- a-SiO<sub>2</sub> surface with an areal OH density of 4.1 × 10¹⁴ cm⁻², reaction O-H* + O-InCl2* → (O)2InCl* + HCl (later ligand exchange; following O-H* + InCl3 → O-InCl2* + HCl; the grafted In is bonded to one O and one OH of the surface), 1.45 nm² cell: rev-vdW-DF2//r2SCAN+rVV10 (remark: r2SCAN+rVV10 missed its lab check on barriers; may be largely strain; one patch of a glass that a learned potential made; the saddle may be that of another motion) activation barrier 1.39 eV, reverse barrier (from the adsorbed products) 0.09 eV, overall barrier (largest rise from any state to a later one, desorption included) 1.57 eV
- wurtzite AlN, zirconium–yttrium complex (Zr<sub>Al</sub>–Y<sub>Al</sub>), charge 0, spin 1/2, about Cs symmetry, nucleus: Zr with 5 N at 2.05 to 2.72 Å, part of the defect and with the most spin: DD-PBE0 on HSE06 geometries (remark: hardly checked against measurements for such a metal; the orbital term is left out, and may be large; the isotropic part lacks core polarization) axial ⁹¹Zr hyperfine coupling b (A∥ = a + 2b) 15.5 MHz
- ZB GaAs, nitrogen–gallium complex (N<sub>As</sub>–Ga<sub>As</sub>), in its lowest form at each charge: DD-r2SCAN lowest principal value of the elastic dipole (positive if it expands the crystal) (charge -2, Fermi level at the valence band top) -12.0 eV, middle principal value of the elastic dipole (positive if it expands the crystal) (charge -2, Fermi level at the valence band top) -10.6 eV, highest principal value of the elastic dipole (positive if it expands the crystal) (charge -2, Fermi level at the valence band top) -10.0 eV
- orthorhombic Ni<sub>2</sub>Si (space group Pnma), vacancy-mediated migration of magnesium, on Ni's site, paired with a vacancy of Ni, axes b < a < c: PBEsol on r2SCAN geometries (remark: the same calculation in r2SCAN missed its lab check) activation energy of diffusion at a fixed vacancy concentration 1.26 eV
- AlH2Cp adsorbed on Al-terminated NiAl(100): r2SCAN+rVV10//rev-vdW-DF2 (remark: the same calculation in rev-vdW-DF2 missed its lab check; an adsorbate's ring lies on the surface, and has nearly left its metal) formation energy (against AlH2Cp(g)) -3.75 eV, formation energy (against Al(s), CH4(g) and H2(g)) 3.66 eV
- a-InGaZnO (In:Ga:Zn = 10:1:1), Zn atom (bonded to 4 O; 2.91 Å from the defect) at interstitial H (charge -1; as a hydroxyl; nearest metals In at 2.7 Å, In at 2.8 Å, Zn at 2.9 Å, In at 3.2 Å and In at 3.3 Å): DFT (r2SCAN) (remark: such values missed their lab check; a learned potential made the glass; it may ionize in a larger cell; metals trap two of the electrons, and in HSE06 such forms are almost never as stable as charge +1) quadrupole coupling C_Q of ⁶⁷Zn 17.3 MHz, field-gradient asymmetry η 0.86
- reaction Sc(acac)3* → Sc(CH3C(O)CHC(CH2)O)(acac)2* + H* on Al/Sc-terminated Al3Sc(111) precovered with 4.9 CH3 per nm², 2.03 nm² cell, acac: acetylacetonate: r2SCAN+rVV10//rev-vdW-DF2 (remark: the same calculation in rev-vdW-DF2 missed its lab check on clean surfaces' barriers; it binds differently on the clean surface) energy of the transition state less that on the clean surface, both relative to the gas 2.02 eV
- baddeleyite-type HfO<sub>2</sub>, silicon–lutetium complex (Si<sub>Hf</sub>–Lu<sub>Hf</sub>), charge 0, spin 1/2, about C1 symmetry, nucleus: Hf with 7 O at 2.02 to 2.27 Å, 2.12 Å from the atom with the most spin: hybrid DFT (HSE06) (remark: a lower, rearranged state exists; the isotropic part lacks core polarization) principal ¹⁷⁷Hf hyperfine value (smallest in size) -20.6 MHz, principal ¹⁷⁷Hf hyperfine value (middle in size) -22.1 MHz, principal ¹⁷⁷Hf hyperfine value (largest in size) -23.6 MHz
- amorphous In-Zn oxide (In:Zn = 2:1), O atom (bonded to 3 In and 1 Zn; 3.24 Å from the defect) at an O vacancy holding one H (charge +1; as H on metal; the missing O was bonded to 4 In; nearest metals In at 2.1 Å, In at 2.2 Å, In at 2.4 Å, In at 2.8 Å and Zn at 3.7 Å): LAK on r2SCAN geometries (remark: such values missed their lab check; a learned potential made the glass; the structure isn't a minimum in HSE06) quadrupole coupling C_Q of ¹⁷O -1.97 MHz
- cubic Al<sub>2</sub>Sc (space group Fd-3m): PBEsol on rescaled r2SCAN geometries (remark: not checked against measurements) bulk ballistic conductance per area at 300 K (along [1-21]) 0.547 ×10¹⁵ S/m²
- CH<sub>3</sub> on CH<sub>2</sub>CHCH<sub>2</sub>-precovered Rh(211) (2.8 CH<sub>2</sub>CHCH<sub>2</sub>/nm²), 1.07 nm² cell: r2SCAN+rVV10//rev-vdW-DF2 (remark: the same calculation in rev-vdW-DF2 missed its lab check on clean surfaces; the slab's lower magnetic state isn't used) adsorption energy (negative if bound) -1.99 eV, change in adsorption energy from the clean surface (positive if weaker) 0.41 eV
- 4H-SiC, magnesium–magnesium complex (Mg<sub>Si</sub>–Mg<sub>Si</sub>), on the hexagonal site of Si and the quasi-cubic site of Si, net spin 5 μB at charge +1 and 4 μB at charge 0, in a metastable form at charge 0: DFT (r2SCAN) (remark: the spin is unsure; one charge would lose its carrier to a band; such energies were too low in their lab check) vertical emission energy if radiative (electron capture at charge +1) 2.46 eV, vertical photoionization energy (hole release from charge +1) 0.15 eV
- rutile (TiO<sub>2</sub>), molybdenum substituting for titanium, charge +1, spin 1/2, about Cs symmetry: DD-PBE0 on HSE06 geometries (remark: its structure isn't quite that of the measured centre) net spin on all the Mo atoms 0.75 electrons, net spin on all the O atoms 0.14 electrons, net spin on all the Ti atoms 0.11 electrons
- 3C-GaP, chlorine substituting for phosphorus, net spin 0 μB at charge +2 and 1 μB at charge +1: DFT (r2SCAN) (remark: one charge is never the lowest (negative U); such barriers missed their lab check, and real ones can be far lower) classical capture barrier from the configuration-coordinate curves (electron capture at charge +2) 1.65 eV, Marcus capture barrier (electron capture at charge +2) 1.19 eV
- adsorbate-free rutile-type SnO<sub>2</sub>(110), ordered monolayer of the alcohol C18H38O (R-OH → RO* + H*, R = octadecyl, H* on a surface anion): optB88-vdW on rev-vdW-DF2 geometries (remark: this kind of calculation missed its lab check; sensitive to the slab's thickness; at one density or more, protons moved, so the layer isn't quite the equation's product) packing density with the lowest energy per molecule (out of 2.33, 3.11 and 4.66) 2.33 molecules/nm²
- amorphous InZnO_x (In/Zn = 5/1), O atom (neighbours Zn at 1.96 Å (which has 4 O), In at 2.11 Å (5 O), In at 2.19 Å (6 O), In at 2.22 Å (6 O)), defect-free, quenched sample 3: DFT (r2SCAN) (remark: not checked against measurements; a learned potential made the glass) initial-state O 1s binding-energy shift (relative to its element's mean in the defect-free film) 0.01 eV
- the reaction N2* → 2 N* on Mo(321) precovered with 12.6 NH per nm², 1.11 nm² cell: optB88-vdW//rev-vdW-DF2 (remark: the same calculation in rev-vdW-DF2 missed its lab check on clean surfaces' barriers; the barrier may be too high, as the path starts above the reactants' lowest state; the layer rearranges into a higher form than its reference, and a lower one may exist; any barrier to entering the layer is left out) energy of the transition state relative to the gas-phase reactant 0.20 eV
- a shorted capacitor of wurtzite Al0.67Sc0.33N (0001) between Mo(110) electrodes, 8 cation planes thick, ordered alloy with zigzag chains of the rarer cation, bcc Mo strained to fit the film, single domain, with 1/3 O added for each outermost cation at its top interface, polarized toward the top interface: LDA on r2SCAN+rVV10 geometries (remark: not checked against measurements; an interface reacted) shift of the top interface's electron barrier from the stoichiometric interface's -0.18 eV
- gaseous GaClI, name: chloroiodogallium: G0W0@ωB97X-D3(BJ)//ωB97X-D3(BJ) (remark: not checked against measurements) binding energy of occupied level 13 (counted from the highest, with levels of like energy grouped) 27.6 eV
- cubic BAs (space group F-43m), Zr migration by the interstitial mechanism, path: the lowest for long-range travel, charge 0: DFT (r2SCAN) (remark: a doubtful electronic state; not checked against measurements) migration barrier 2.22 eV, migration volume (positive if pressure raises the barrier) 8.2 Å³, slope of the migration barrier with tensile biaxial strain in the (001) plane (minimum over orientations) -173 meV/%, slope of the migration barrier with tensile biaxial strain in the (001) plane (maximum over orientations) -21 meV/%, slope of the migration barrier with tensile strain under uniaxial stress along [110] (minimum over orientations) -177 meV/%, slope of the migration barrier with tensile strain under uniaxial stress along [110] (maximum over orientations) 7 meV/%
- c-Si, sulfur–indium complex (S<sub>Si</sub>–In<sub>Si</sub>), net spin 0 μB at charge +1 and 1 μB at charge 0: DFT (r2SCAN) (remark: such values missed their lab check) relaxation energy (charge +1, from the geometry of charge 0) 0.04 eV, Huang Rhys factor (charge +1, from the geometry of charge 0) 2.4, effective phonon energy (charge +1, along the +1/0 configuration coordinate) 18 meV, relaxation energy (charge 0, from the geometry of charge +1) 0.04 eV, Huang Rhys factor (charge 0, from the geometry of charge +1) 2.2, effective phonon energy (charge 0, along the +1/0 configuration coordinate) 17 meV
- elementary step CHCNH* + * → CCNH* + H* on Pt(111): r2SCAN+rVV10//rev-vdW-DF2 (remark: not checked against measurements) reaction energy (each species adsorbed separately) -0.03 eV
- shorted capacitor of wurtzite Al0.67Sc0.33N (0001) on Pt(111) and under W-ended WN(0001), 8 cation planes thick, ordered alloy with zigzag chains of the rarer cation, fcc Pt and NiAs-type WN strained to fit the film, abrupt single-domain model, polarized toward the top interface, planes counted from the interface that the polarization points away from: r2SCAN+rVV10 (remark: not checked against measurements) density of states at the Fermi level in cation plane 1 0.021 per eV per cation, density of states at the Fermi level in cation plane 2 0.0034 per eV per cation, density of states at the Fermi level in cation plane 3 0.00037 per eV per cation, density of states at the Fermi level in cation plane 4 0.00012 per eV per cation, density of states at the Fermi level in cation plane 5 0.00038 per eV per cation, density of states at the Fermi level in cation plane 6 0.0019 per eV per cation
- surface reaction CH<sub>3</sub>OH_ads → CH<sub>3</sub>O_ads + H_ads on Ru(0001) with 5.9 × 10¹⁴ cm⁻² of preadsorbed O, 1.02 nm² cell: harmonic transition-state theory on RPBE//rev-vdW-DF2 log10 of the forward rate constant in s⁻¹ (200 °C) 3.0, log10 of the forward rate constant in s⁻¹ (300 °C) 4.8, log10 of the forward rate constant in s⁻¹ (400 °C) 6.0, log10 of the backward rate constant in s⁻¹ (300 °C, per site at unit coverages) 7.2
- a-InGaZnO (In:Ga:Zn = 2:1:1), In atom (bonded to 6 O; 3.12 Å from the defect) at interstitial H (charge +1; as a hydroxyl; nearest metals In at 2.5 Å, In at 2.5 Å, Ga at 2.5 Å, Ga at 2.5 Å and In at 2.9 Å): DFT (r2SCAN) (remark: not checked against measurements; a learned potential made the glass; without the cell's charged background, about 0.2 eV higher per unit of positive charge; with the core hole its sign may differ) initial-state In 1s binding-energy shift (relative to its element's mean in the defect-free film) 0.29 eV, initial-state In 1s binding-energy shift (relative to the same atom without the defect) 0.07 eV
- parallel bilayer of CdI2-type ZnBr2 on PtSe2 sliding from AbC AbC to AbC BcA stacking, sites lettered from the bottom, anions in capitals, strained to a common lattice: rev-vdW-DF2 (remark: not checked against measurements) lattice constant 3.725 Å, change in the electrostatic potential step (vacuum above minus below) -65.9 mV, switchable 2D polarization (half the magnitude of the change in the vertical dipole per area) 0.292 pC/m
- RhF<sub>6</sub>* → RhF<sub>5</sub>* + F* step on RhSi(011) with Si termination, MnP prototype, axes b < a < c, and 12.6 H per nm² preadsorbed, 1.58 nm² cell: harmonic transition-state theory on RPBE//rev-vdW-DF2 (remark: any barrier to entering the layer is left out; may be too fast, as any rise to the separated fragments isn't counted) log10 of the reaction probability per collision from the gas (300 °C, if the layer doesn't block it) 0.0
- NO on unpassivated Cu<sub>2</sub>O(111), coverage 0.81 per nm², intact: r2SCAN+rVV10 (remark: not checked against measurements; distant slab atoms move, so it may depend on the cell's size; the surface is metastable, as it has a lower form) adsorption energy (negative if bound) -1.29 eV
- NiF<sub>2</sub>(110), reaction Ni(Me2amd)* + F* + H(Me2amd)(g) → Ni(Me2amd)2* + HF(g) (Me2amd = N,N'-dimethylacetamidinate) at a top Ni atom (originally bonded to 5 F), 1.20 nm² cell: r2SCAN+rVV10 (remark: not checked against measurements; crowded by its periodic images) reaction energy of the ligand's uptake 1.11 eV
- ZnCl<sub>2</sub> bulk (space group Pna21), etch reaction ZnCl2(s) + 2 Htfac(g) → Zn(tfac)2(g) + 2 HCl(g) (tfac = trifluoroacetylacetonate): ωB97M-V//r2SCAN+rVV10 (remark: only r2SCAN+rVV10 has a lab check's verdict) overall reaction energy per atom removed 1.69 eV
- thermal ALD of TiSi2 on Si-terminated C49-TiSi2(021) (axes a < c < b) from Ti(CH3)2Cp2, then Si2H6, doses: 10 Pa for 2 s then 100 Pa for 10 s, with 5 s purges: a mean-field microkinetic model on r2SCAN+rVV10//rev-vdW-DF2 (worse than guessing on published processes) (remark: this model missed its lab check; the model has no sink for the precursor's carbon, so any that stays limits growth; no growth of TiSi2, with solid SiC favoured; that may be false, as this functional puts deposition too far uphill) net Si growth per cycle (400 °C) 0.00 atoms/nm², net Ti growth per cycle (400 °C) 0.00 atoms/nm²
- (0001) face of beta-Si<sub>3</sub>N<sub>4</sub> bearing 6.0 fluorine atoms and 6.0 NH groups per square nanometer, etch step (*N)SiF3 + COF2(g) → *N(COF) + SiF4(g) (COF2 breaking the last Si-N back bond; once the site has reacted with 2 HF), 1.50 nm² cell: HSE06-D3(BJ)//r2SCAN+rVV10 (remark: one edge is a state of the slab's back) lowest unoccupied level of the slab (after the step, with any gaseous product gone, relative to vacuum) -2.17 eV